According to r2SCAN, a (110) slab of BiBAsO3(BO3) (No. 198) (remark: perhaps lowered by a distortion) has a surface energy of 0.51 J/m².
According to HSE06, In3Ga4Al5As12 (No. 82) has a calculated least direct gap of 1.63 eV and a calculated band gap with spin-orbit coupling of 1.51 eV.
At the r2SCAN level, Nb7VO20 (No. 71) shows a calculated band gap of 1.97 eV.
At the r2SCAN level, Al(IO3)3 (No. 173) shows a bulk modulus of 40 GPa.
At the r2SCAN level, ordered Hf0.5Ti0.5O2(100) surface (No. 29) (remark: with the H2O split) shows an adsorption energy of H2O on a metal or metalloid ion of -1.88 eV and an adsorption energy of H2O on a metal or metalloid ion less that of NH3 of -0.27 eV.
According to r2SCAN, Sc3ZrN (No. 160) (remark: the magnetic order is undecided) has a net magnetic moment of 0.20 μB per atom.
According to r2SCAN, Fe4GaSb (No. 156) has a volume of 13.6 Å³ per atom.
At the the study of adsorption in HSE06 (starting from r2SCAN's structures) level, Y17Fe6SbO36(010) surface (No. 1) (slab: large) shows an adsorption energy of H by HSE06 of -0.83 eV.
At the the study of adsorption in BEEF-vdW (on RPBE's structures) level, Pt4CuAg2Au5(100) surface (No. 38) (slab: large) shows a spread of the adsorption energy of OH over BEEF-vdW's ensemble of 0.18 eV, a spread of the adsorption energy of OOH over BEEF-vdW's ensemble of 0.33 eV and a spread of the adsorption energy of OH less that of OOH over BEEF-vdW's ensemble of 0.16 eV.
At the r2SCAN+rVV10 level, TaSe5 (Cmcm) shows a volume of 24.8 Å³ per atom.
According to r2SCAN+rVV10, BiV4O8(AsO4)3 (No. 81) has a volume of 11.7 Å³ per atom.
According to the study of adsorption in HSE06+D4 (starting from r2SCAN's structures), AgCuMgSiS4(110) surface (No. 82) has an adsorption energy of CO by HSE06+D4 of -0.75 eV.
At the an optimally tuned hybrid (PBE-based) level, Mg2As2O7 (P21/c) shows a tuned share of exact exchange at short range of 31.9 % and a spread of the Wannier function that it's tuned on of 0.85 Å².
According to r2SCAN, Ba2Sr2ZnSc2HfO8Te2 (I-4m2) has a bulk modulus of 92 GPa.
According to r2SCANh, V2Fe2RuTe (No. 139) has a calculated band gap of 0.00 eV.
At the r2SCAN level, SrNb2O4 (No. 57) (nonmagnetic calculation) shows a volume of 13.4 Å³ per atom.
According to r2SCAN, Ni3Si2 (No. 166) has a formation energy of -0.46 eV per atom. In the lab, Ni3Si2 (Cmc21) shows a formation enthalpy of -232.3 kJ/mol (298 K).
At the r2SCAN level, Mg3NiSi4P8 (C2) shows a volume of 20.0 Å³ per atom.
According to r2SCAN (on a learned potential's structures, which DFT didn't relax again where its forces were small, with any size correction from that potential's own relaxations), tetragonal beta-Bi2O3 (ion: O, by: vacancy, directions: 1) has a migration barrier for O by vacancies along the easiest path of 0.76 eV.
At the r2SCAN level, Ag2HgGeS4 (No. 121) shows a net magnetic moment of 0.00 μB per atom.
At the r2SCAN level, the (011) surface of InGaO3 (Pna21) shows a surface energy of 1.07 J/m².
At the the study of adsorption in BEEF-vdW (on RPBE's structures) level, Ag8ZnGa7O16(01-12) surface (No. 166) (slab: large) shows a spread of the adsorption energy of O over BEEF-vdW's ensemble of 0.12 eV, a spread of the adsorption energy of OOH over BEEF-vdW's ensemble of 0.25 eV and a spread of the adsorption energy of O less that of OOH over BEEF-vdW's ensemble of 0.19 eV.
At the r2SCAN level, ScIn2O2 (No. 166) shows a density of 5.95 g/cm³, a cohesive energy of 5.08 eV/atom and a states at Fermi level of 0.153 per eV per atom.
According to r2SCAN, SrRu2Si2 (No. 139) has a shear modulus of 68 GPa and a Young's modulus of 158 GPa.